DFT results

Task: estimate the PBE0-D3(BJ) result for gaseous Co(iPr-amd)3 (iPr-amd: N,N'-diisopropylacetamidinato).
Answer: shortest Co-N distance (centre to ligand) 1.933 Å, longest Co-N distance (centre to ligand) 1.992 Å, intrinsic atomic orbital charge on the central Co 1.17 e and Bader charge on the central Co 1.34 e

Task: estimate the HSE result for the Mg-vacancy pair (Mg_Zn–V_Zn) in InGaZnO₄ in P2/m, No. 10 (Ga and Zn ordered in rows, charge -1, spin 1/2, about C1 symmetry, nucleus: In with 6 O at 2.09 to 2.24 Å, 4.73 Å from the atom with the most spin) (remark: this charge is never the stable one; the isotropic part lacks core polarization).
Answer: principal ¹¹⁵In hyperfine value (smallest in size) -14.2 MHz, principal ¹¹⁵In hyperfine value (middle in size) -16.0 MHz and principal ¹¹⁵In hyperfine value (largest in size) -16.1 MHz

Task: estimate the PBEsol on HSE06 geometries result for the N-vacancy pair (N_As–V_As) in GaAs (charge 0, spin 1/2, about C1 symmetry, nucleus: Ga with 4 As at 2.45 to 2.46 Å, 4.09 Å from the atom with the most spin) (remark: this charge is never the stable one).
Answer: net spin on the atom (in its Voronoi cell) 0.021 electrons

Task: estimate the transition-state theory on r²SCAN+rVV10 (no better than guessing on published processes) result for the initial uptake of dichlorobis(cyclopentadienyl)hafnium after the inhibitor acetic acid (100 Pa; a layer with a one-molecule gap in each cell wherever it stays) on bare W(110) versus amorphous Si3N4 with 4.3 NH2 and 4.3 NH per nm² (precursor at 10 Pa) (remark: this method missed its lab check on sticking probabilities; first steps on ideal surfaces, not a film's selectivity; one patch of a glass that a learned potential made; the limits are for a further step that takes 1 s or no time; the reference surface relaxed to a lower form; the slab has a lower form; this approach missed its lab check on selectivity; uptake on Si3N4 may be too low; uptake on W(110) is rough).
Answer: lower limit of log10 of the uptake rate on W(110) over that on Si3N4 (150 °C) 3.2, lower limit of log10 of the uptake rate on W(110) over that on Si3N4 (250 °C) 0.4, lower limit of log10 of the uptake rate on W(110) over that on Si3N4 (350 °C) 0.3, upper limit of log10 of the uptake rate on W(110) over that on Si3N4 (150 °C) 7.5, upper limit of log10 of the uptake rate on W(110) over that on Si3N4 (250 °C) 6.4 and upper limit of log10 of the uptake rate on W(110) over that on Si3N4 (350 °C) 5.5

Task: estimate the PW6B95-D3(BJ)//ωB97X-D3(BJ) result for the gas-phase protolysis Ni(CH2CHCH2)Cp + CH3OH → Ni(CH3O)Cp + CH3CHCH2 (remark: the same calculation in ωB97M-V missed its lab check on activation energies).
Answer: activation enthalpy at 298 K (from separated reactants, triplet path) 61.6 kJ/mol

Q: What does PBEsol on rescaled r²SCAN geometries give for an extra H atom in amorphous Ti42Si8N50 (mean over cells, without zero-point energy) (remark: not checked against measurements; for H in metallic glasses such barriers are mostly above the measured ones; a learned potential made the glass)?
A: The activation energy of permeation (per atom, from H2 gas) is 0.98 eV.

Task: estimate the PBEsol on r²SCAN geometries result for the growth-type intrinsic stacking fault (I1) on (0001) in Ti in P6₃/mmc, No. 194 (normal strain of +3% across the plane (positive = tensile), σ⊥ held at the resulting value and its work included) (remark: not checked against measurements).
Answer: fault energy 161 mJ/m²

Task: estimate the HSE06 on r²SCAN geometries result for an O atom (bonded to 1 Ga and 3 Zn; 3.48 Å from the defect) at an O vacancy holding two H (charge +2; as one H on metal and a hydroxyl; the missing O was bonded to 2 Ga and 1 Zn; nearest metals Ga at 1.4 Å, Zn at 1.9 Å, Ga at 2.3 Å, Zn at 3.6 Å and Zn at 3.6 Å) in Ga-Zn-O in the amorphous phase (Ga:Zn at. ratio 1:5) (remark: such values missed their lab check; a learned potential made the glass; includes a lasting rearrangement of the glass).
Answer: quadrupole coupling C_Q of ¹⁷O -3.61 MHz

Q: What does HSE06 + Boltzmann transport with a constant relaxation time give for inverse perovskite Ti₃InC (r2SCAN lattice parameters and atomic positions) (remark: the same calculation in r2SCAN missed its lab check on Hall coefficients for a constant mean free path)?
A: The ordinary weak-field Hall coefficient at 295 K (negative if electron-like) is 2.13 ×10⁻¹⁰ m³/C.

Task: estimate the r²SCAN-D4//ωB97X-D3(BJ) result for the polar dissociation of an isolated GeH₂ molecule to GeH⁺ and H⁻ by electron impact (remark: not checked against measurements).
Answer: thermochemical threshold energy at 0 K 10.16 eV

Task: estimate the RPBE//r²SCAN+rVV10 result for the reaction As (second layer) + Ge (top layer) → As (top layer) + Ge (second layer) (direct exchange between the top two layers; the two bonded atoms swap places directly, with no adatom or vacancy to help) on clean Ge(001)-(2×1) surface (A = 2.56 nm² per surface cell) (remark: not checked against measurements).
Answer: reaction energy -0.43 eV

Q: What does r²SCAN on r²SCAN+rVV10 geometries give for the reaction Al-O + HF → Al-F + H-O of one molecule with one Al-O bond in amorphous Zr2Al2O7 (at one 1.84 Å bond picked for a low transition state, with the attacked Al bonded to 5 O, and the leaving O to 2 Al and 1 Zr at angles of 99° and 106° to the bond) (remark: the same calculation in r2SCAN+rVV10 missed its lab check on reaction energies; a learned potential made the glass; other bonds change too; the search is unsure in glasses with a metal; the molecule falls apart with no barrier; the attacked bond doesn't fully break)?
A: The reaction energy (from the free gas and the empty glass, negative if favourable) is -1.08 eV.